First-principles data

crystal, space group, system, theory, result
lutetium osmium boride Lu3Os7B2, R-3m, -, DFT-PBE, bulk modulus B_0 236 GPa
calcium borohydride (Ca(BH4)2), C2, metal: Ca, DFT-r2SCAN, reduction potential vs. Ca 0.72 V; first-step Ca uptake capacity 1665 mAh/g; oxidation potential vs. Ca metal 1.77 V; specific capacity for calcium removal in the first oxidation step 640 mAh/g
hafnium cobalt phosphide Hf4CoP, Fdd2, -, DFT-r2SCAN, net magnetization 0.0 μB/atom
NbNi2B2C, I4/mmm, -, DFT-PBE, cell volume per atom 10 Å3/atom